At the r2SCAN+rVV10 level, the Zr-Ni-Ag compound Zr2Ni2Ag (space group No. 127) shows a theoretical band gap of 0.00 eV. At the HSE06@PBE level, the (001) surface of MgInBr3 (space group Pnma) (22.7 Å film) shows a theoretical band gap of 2.64 eV. At the r2SCAN+SOC level, the (10-10) surface of Mg-Rh-Pt compound Mg3RhPt2 (space group No. 164) (3.8 Å thick film) shows a theoretical band gap of 0.00 eV. At the DFT-HSE06 level, the (10-11) surface of Pt-Ag compound Pt3Ag2 (space group No. 164) (9.4 Å thick film) shows a theoretical band gap of 0.00 eV. According to DFT-PBEsol, the (110) surface of MgCu2SnSe4 (space group Pmn21) (10.6 Å film) has a theoretical band gap of 0.67 eV. At the MN15-L level, CuBaSO (space group No. 47) shows a theoretical band gap of 0.00 eV. At the HISS level, iridium nickel germanide (Ir2NiGe4) (space group No. 12) shows a theoretical band gap of 0.00 eV. According to optB88-vdW, scandium vanadium antimonide (ScVSb) (space group No. 62) has a theoretical band gap of 0.00 eV. According to DFT-HSE06, plumboselite (Pb3SeO5) (space group No. 36) has a theoretical band gap of 3.58 eV. According to DFT-HSE06, cadmium zinc sulfide (CdZnS2) (space group No. 122) has a theoretical band gap of 2.59 eV. At the DFT-PBEsol level, the (100) surface of LaMn2SiN (space group Cmcm) (3.8 Å film) (remark: not the ground state) shows a theoretical band gap of 0.00 eV. According to HSE12s, the (110) surface of cesium strontium zinc selenide (Cs2SrZn2Se4) (space group No. 12) (12.2 Å thick film) has a theoretical band gap of 2.94 eV. At the DFT-r2SCAN level, the (110) surface of FrAt (space group No. 221) (9.9 Å thick film) shows a theoretical band gap of 3.02 eV. At the MS2 level, AlCuSeS (space group No. 9) shows a theoretical band gap of 1.75 eV. At the DFT-HSE06 level, the (11-20) surface of ZnInAsSe (space group R3m) (16.7 Å film) shows a theoretical band gap of 1.54 eV. At the DFT-HSE06 level, TiHfMg2P3N (space group No. 12) shows a theoretical band gap of 0.00 eV. At the vdW-DF3-opt1 level, GaInAl2P3Sb (space group No. 38) shows a theoretical band gap of 0.60 eV. At the DFT-HSE06 level, the (010) surface of potassium beryllium oxide (K2BeO2) (space group No. 14) (5.7 Å thick film) shows a theoretical band gap of 2.78 eV. According to optB88-vdW, V2Ag3LiK2O8 (space group No. 81) has a theoretical band gap of 1.86 eV. In experiments on bulk PdSe2 (distorted pyrite-type orthorhombic, Pbca), the band gap is 0.4 eV. At the DFT-HSE06 level, the (11-20) surface of 1T-PdSe2 (9.4 Å thick film) shows a theoretical band gap of 0.00 eV. At the r2SCAN+D3(BJ) level, a free-standing 2D crystal of iridium tin sulfide (IrSnS4) (space group No. 12) (N = 4 layers) shows a theoretical band gap of 0.00 eV. According to DFT-HSE06, the (110) surface of CuZnAs (space group F-43m) (8.1 Å film) has a theoretical band gap of 0.00 eV. According to DFT-HSE06, a film, in (10-11) orientation, of Ir-Sn compound Ir3Sn4 (≈7 Å thick, Sn → Ge substitution at the outermost Sn sites) has a theoretical band gap of 0.00 eV. At the DFT-HSE06 level, the (11-20) surface of calcium lanthanum palladium arsenide (CaLaPd2As2) (space group No. 164) (8.6 Å thick film) shows a theoretical band gap of 0.00 eV.